Calculated properties

Formula  Symmetry  Theory  Enthalpy of formation [eV per atom]
VTi₂NbS₈  P2/m, No. 10  GGA-PBEsol  -1.09